First-principles data

MgCd$_{2}$NiO$_{4}$ [P3m1] | DFT (r2SCAN) | ΔE$_{f}$: -1.45 eV atom⁻¹
delafossite silver aluminum oxide [R$\bar{3}$m] | DFT (PBE) | lowest zone-center optical phonon frequency (negative if imaginary): 92.74 1/cm
Sc$_{3}$GaO$_{6}$ [R3], ε_[1$\bar{1}$00] = +1.2%, uniaxial | DFT-LDA | average transverse strain: -0.418 %
palmierite-type strontium orthovanadate, ε_[0001] = -1.2%, uniaxial | DFT (PBEsol) | lowest zone-center optical phonon frequency (negative if imaginary): -80.41 1/cm | average high-frequency dielectric constant: 3.918 | orientationally averaged refractive index in the long-wavelength limit: 1.979 | birefringence n$_{∥}$ − n$_{⊥}$ relative to the optic axis: 0.014